optB88-vdW//r2SCAN+rVV10 gives the reaction InCp → C5H4In* + H* (by C-H scission; InCp = (cyclopentadienyl)indium) at a full inhibitor layer of butanethiol (bound by BuSH → C4H9S* + ½ H2; 5.9 per nm²) on pristine Mo(110) (simulation cell cross-section 1.54 nm²) (remark: not checked against measurements; the inhibitors move aside, over an unknown barrier; the top may be a constrained point on the way into the layer) a transition-state energy (relative to the separated reactants) of 2.87 eV and a shift of the transition-state energy by the inhibitor (inhibited less uninhibited surface, each at its best site) of 4.69 eV. rev-vdW-DF2//r2SCAN+rVV10 predicts that the reaction C2H5O* + H2 → EtOH + H* at a full inhibitor layer of ethanol (bound by EtOH + OH* → C2H5O* + H2O; 5.7 per nm²) on native cobalt oxide, modelled as wurtzite CoO(0001) with 5.7 bridging OH/nm² (simulation cell cross-section 1.40 nm²) (remark: r2SCAN+rVV10 missed its lab check on layers' densities and losses; the reference surface relaxed to a lower form; this method nearly closes the oxide's gap) has a transition-state energy (relative to the separated reactants) of 0.46 eV, a reaction energy (from the separated reactants to the adsorbed products) of 0.10 eV, a reaction energy (from the separated reactants to the separated products) of 0.81 eV, a reaction energy (from the separated reactants to the separated products, with the surface annealed) of 0.63 eV and a desorption energy of the gaseous product of 0.70 eV. ωB97M-V//r2SCAN+rVV10 predicts that the reaction Ru(tmm)(CO)3 → Ru(tmm)(CO)2* + CO (Ru(tmm)(CO)3 = tricarbonyl(trimethylenemethane)ruthenium) at a full inhibitor layer of (dimethylamino)dimethyl(3,3,3-trifluoropropyl)silane (bound by SiMe2(C2H4CF3)(NMe2) + H* → SiC5H10F3* + C2H7N; 2.1 per nm²), less one molecule per cell, on amorphous SiO2 with 4.1 OH per nm² (1.45 nm² cell) (remark: not checked against measurements; one patch of a glass that a learned potential made; the slab has a lower form) has a transition-state energy (relative to the separated reactants) of 0.92 eV, an activation barrier (from the adsorbed state) of 1.67 eV, a shift of the transition-state energy by the inhibitor (inhibited less uninhibited surface, each at its best site) of 0.08 eV, a reaction energy (from the separated reactants to the adsorbed products) of 0.62 eV and a reaction energy (from the separated reactants to the separated products) of 0.72 eV. rev-vdW-DF2//r2SCAN+rVV10 predicts that the reaction [C4H9S]* + HfCl4 → Cl* + [C4H9S]HfCl3 at a full inhibitor layer of butanethiol (bound by BuSH → C4H9S* + ½ H2; 7.0 per nm²), less one molecule per cell, on pristine Rh(111) (simulation cell cross-section 0.99 nm²) (remark: not checked against measurements; a higher saddle may lie on the way; from a constrained structure, not a true saddle; its electronic state is in doubt; r2SCAN+rVV10's magnetism here may be an artefact; the reference layer relaxed to a lower form) has a transition-state energy (relative to the separated reactants) of 2.55 eV and an activation barrier (from the adsorbed state) of 2.89 eV. RPBE//r2SCAN+rVV10 predicts that the reaction Hf(MeCp)2Me2 → C14H19Hf* + H* (by C-H scission; Hf(MeCp)2Me2 = dimethylbis(methylcyclopentadienyl)hafnium) on pristine Ru(0001) (simulation cell cross-section 1.57 nm²) (remark: r2SCAN+rVV10 missed its lab check on barriers; a higher saddle may lie on the way; a lower path may exist) has a transition-state energy (relative to the separated reactants) of 1.54 eV. r2SCAN+rVV10 gives the reaction [C2H5O]* + Ru(chd)(CO)3 → [C2H5O]Ru(chd)(CO)2* + CO (Ru(chd)(CO)3 = tricarbonyl(1,3-cyclohexadiene)ruthenium) at a full inhibitor layer of ethanol (bound by EtOH → C2H5O* + ½ H2; 6.7 per nm²) on bare TiN(100) (1.78 nm² cell) (remark: not checked against measurements; from a constrained structure, not a true saddle) a transition-state energy (relative to the separated reactants) of 5.15 eV. optB88-vdW//r2SCAN+rVV10 gives the reaction MoF6 → MoF5* + F* at a full inhibitor layer of butylphosphonic acid (bound by BuPO3H2 → PC4H10O3* + ½ H2; 5.4 per nm²) on pristine W(110) (simulation cell cross-section 1.48 nm²) (remark: not checked against measurements; from a constrained structure, not a true saddle; the inhibitors move aside, over an unknown barrier; the top may be a constrained point on the way into the layer) a transition-state energy (relative to the separated reactants) of 0.03 eV and a shift of the transition-state energy by the inhibitor (inhibited less uninhibited surface, each at its best site) of 2.74 eV. optB88-vdW//r2SCAN+rVV10 gives the reaction Si(OH)(OtBu)3 → C12H27O4Si* + H* (by O-H scission; Si(OH)(OtBu)3 = tris(tert-butoxy)(hydroxy)silane) at a full inhibitor layer of butanethiol (bound by BuSH → C4H9S* + ½ H2; 6.1 per nm²) on pristine Cu(111) (simulation cell cross-section 1.48 nm²) (remark: not checked against measurements; a structure isn't fully relaxed; a surface atom is drawn up, over an unknown barrier; an inhibitor lifts off the surface, over an unknown barrier; from a constrained structure, not a true saddle; includes a rearrangement of the surface) a transition-state energy (relative to the separated reactants) of 3.20 eV, an activation barrier (from the adsorbed state) of 4.03 eV and a shift of the transition-state energy by the inhibitor (inhibited less uninhibited surface, each at its best site) of 3.42 eV. ωB97M-V//r2SCAN+rVV10 gives the reaction [C4H9S]* + HfCpCl3 → Cl* + [C4H9S]Hf(C5H5)Cl2 (HfCpCl3 = trichloro(cyclopentadienyl)hafnium) at a full inhibitor layer of butanethiol (bound by BuSH + OH* → C4H9S* + H2O; 3.3 per nm²) on OH-terminated amorphous HfO₂ (6.7 OH nm⁻²) (simulation cell cross-section 1.19 nm²) (remark: not checked against measurements; from a constrained structure, not a true saddle; one patch of a glass that a learned potential made; the constraint may raise the top; the products lie above the transition state) a transition-state energy (relative to the separated reactants) of -0.48 eV. optB88-vdW//r2SCAN+rVV10 gives the reaction O-H* + InCp → O-In* + CpH (InCp = (cyclopentadienyl)indium) at a full inhibitor layer of aniline (bound by aniline + OH* → C6H6N* + H2O; 4.5 per nm²) on OH-terminated amorphous Al₂O₃ (7.2 OH nm⁻²) (simulation cell cross-section 1.11 nm²) (remark: not checked against measurements; one patch of a glass that a learned potential made; the slab has a lower form) a transition-state energy (relative to the separated reactants) of 1.65 eV, an activation barrier (from the adsorbed state) of 2.09 eV, a shift of the transition-state energy by the inhibitor (inhibited less uninhibited surface, each at its best site) of 1.94 eV, a reaction energy (from the separated reactants to the adsorbed products) of -0.03 eV and a reaction energy (from the separated reactants to the separated products) of 0.33 eV. r2SCAN+rVV10 predicts that the reaction HfCpCl3 → C5H4Cl3Hf* + H* (by C-H scission, on the surface's metal atoms; HfCpCl3 = trichloro(cyclopentadienyl)hafnium) on bare cubic TaN(100), distorted (simulation cell cross-section 1.54 nm²) (remark: this method missed its lab check on barriers; a structure isn't fully relaxed; the ideal slab's distortion is peculiar to this cell) has a transition-state energy (relative to the separated reactants) of -2.50 eV. r2SCAN+rVV10 predicts that the reaction [C4H9S]* + Hf(NMe2)4 → NMe2* + [C4H9S]Hf(NMe2)3 (Hf(NMe2)4 = tetrakis(dimethylamido)hafnium) at a full inhibitor layer of butanethiol (bound by BuSH → C4H9S* + ½ H2; 6.5 per nm²) on clean NiAl(110) (simulation cell cross-section 0.92 nm²) (remark: not checked against measurements; a higher saddle may lie on the way; a surface atom is drawn up, over an unknown barrier; an inhibitor lifts off the surface, over an unknown barrier; from a constrained structure, not a true saddle; includes a rearrangement of the surface; the products lie above the transition state; the top may be a constrained point on the way into the layer) has a transition-state energy (relative to the separated reactants) of 2.09 eV. HSE06-D3(BJ)//r2SCAN+rVV10 gives the reaction [C9H21NO3Si]H* + Ru(EtCp)2 → [C9H21NO3Si]Ru(EtCp)* + EtCpH (Ru(EtCp)2 = bis(ethylcyclopentadienyl)ruthenium) at a full inhibitor layer of (3-aminopropyl)triethoxysilane (bound by APTES → SiC9H22NO3* + H*; 1.7 per nm²), less one molecule per cell, on amorphous Si₃N₄ surface with 4.3 NH₂ nm⁻² and 4.3 NH nm⁻² (simulation cell cross-section 1.16 nm²) (remark: not checked against measurements; its edge-sharing tetrahedra may be unusually reactive; one patch of a glass that a learned potential made; the slab has a lower form) a transition-state energy (relative to the separated reactants) of 2.29 eV, an activation barrier (from the adsorbed state) of 3.55 eV, a reaction energy (from the separated reactants to the adsorbed products) of 1.91 eV and a reaction energy (from the separated reactants to the separated products) of 2.42 eV. ωB97M-V//r2SCAN+rVV10 gives the reaction O-H* + Hf(NMe2)4 → O-Hf(NMe2)3* + HNMe2 (Hf(NMe2)4 = tetrakis(dimethylamido)hafnium) at a full inhibitor layer of (dimethylamino)trimethylsilane (bound by SiMe3(NMe2) + H* → SiC3H9* + C2H7N; 2.5 per nm²) on a-Si₂N₂O with NH₂, OH and NH surface densities of 1.7, 3.4 and 3.4 nm⁻² (simulation cell cross-section 1.18 nm²) (remark: not checked against measurements; from a constrained structure, not a true saddle; its edge-sharing tetrahedra may be unusually reactive; one patch of a glass that a learned potential made; the slab has a lower form) a transition-state energy (relative to the separated reactants) of 2.77 eV, an activation barrier (from the adsorbed state) of 3.62 eV and a shift of the transition-state energy by the inhibitor (inhibited less uninhibited surface, each at its best site) of 4.48 eV. r2SCAN+rVV10 gives the reaction Hf(NMe2)4 → C8H23HfN4* + H* (by C-H scission; Hf(NMe2)4 = tetrakis(dimethylamido)hafnium) at a full inhibitor layer of butanethiol (bound by BuSH → C4H9S* + H*; 4.4 per nm²) on bare (010) surface plane of NiSi (Pnma indexing, shortest cell edge along b) (simulation cell cross-section 1.13 nm²) (remark: not checked against measurements; the slab has a lower form) a transition-state energy (relative to the separated reactants) of 1.89 eV and a shift of the transition-state energy by the inhibitor (inhibited less uninhibited surface, each at its best site) of 4.32 eV.